First-principles data

| formula | symmetry | case | method | mean Ru 3d5/2 core-electron binding energy (CEBE) neglecting final-state effects [eV] | maximum Ru 3d5/2 BE difference between sites (initial-state estimate) [eV] |
|---|---|---|---|---|---|
| CsCl-type ruthenium monosilicide | #221 | element: Ru | r2SCAN, initial state alone | 279.96 | 0.00 |